Simulation summary

In₂WO₃ (P-1, no. 2) by HSE06 => E_f -1.4 eV atom⁻¹
YTiF₇ (Pmmn, no. 59) by r2SCAN+rVV10 => E_f -4.0 eV atom⁻¹
YMoSbO₇ (P2₁/c, no. 14) by r2SCAN+rVV10 => calculated E_gap 2.4 eV
HfTi₃O₅ (Cc, no. 9) by r2SCAN+U => net magnetization 0.0 Bohr magnetons per atom
Li₂AgF₆ (P4₂/mnm, no. 136) by PBE0 => maximum magnetic moment on an individual atom 0.41 Bohr magnetons, magnetic polarization J 0.00 T, min(E_non-FM) − E_FM -7 meV per magnetic atom
CuCd4O5 (P21/c) by r2SCAN+U (remark: the magnetic order is undecided) => maximum magnetic moment on an individual atom 0.67 Bohr magnetons, magnetic polarization J 0.09 T, min(E_non-FM) − E_FM 0.0 meV per magnetic atom
Li₂Fe₂Os₂O₉ (P-3c1, no. 165) by r2SCAN => net magnetization 0.0 Bohr magnetons per atom
SrNd₂ZnO₅ (P4/ncc, no. 130), spin-paired calculation by r2SCAN => E_f -3.0 eV atom⁻¹